Calculations on an Y-for-Sc substitution (Y_Sc) in LaLuSc2O6 [Imm2] (sublattice concentration 1/6) with PBEsol yield a theoretical max. energy gap near EF of 3.771 eV and a theoretical energy of the lowest unoccupied state relative to the highest occupied state of 3.771 eV. Calculations on La2AuGe (110) [Fm-3m] (5.3 Å thick film) with r2SCAN (remark: doubtful) yield a N(E) within ~0.2 eV of EF of 1.073 states/eV per atom. With PBEsol+D3(BJ), we obtain for a freestanding sheet of MgB2F8 [C2/m] (2 ML) a conduction band minimum below the vacuum level of 2.28 eV. Calculations on a Ga-for-Pb substitution (Ga_Pb) (site 2 of 2) in Pb3O4 [Pbam] (sublattice concentration 1/12) with rSCAN (remark: doubtful: it includes the strain energy of another functional's geometry) yield a substitutional energy of 0.00 eV.